DFT results

compound	space group	case	method	remark	result
Sn$_{2}$Zn$_{2}$Ba	P4/nmm	biaxial ε$_{∥}$ = -1%, (001) plane	PBE+D3(BJ)	doubtful	N(E) within ~0.2 eV of E$_{F}$ 0.214 states/eV per atom
SiGe	P6$_{3}$/mmc	-	RPBE	-	N(E) within ~0.2 eV of E$_{F}$ 0.369 states/eV per atom; Fermi velocity averaged over the Fermi surface 11.17 10⁵ m/s
HfCu	P-6m2	on the lattice of TiCu	PBEsol	-	N(E) within ~0.2 eV of E$_{F}$ 0.898 states/eV per atom; Fermi velocity averaged over the Fermi surface 3.882 10⁵ m/s
Fe2MnNi2	I4mm	-	PBEsol	doubtful	N(E) within ~0.2 eV of E$_{F}$ 1.115 states/eV per atom; spin polarization near the Fermi level -9.95 %; maximum site-projected spin moment 2.401 μB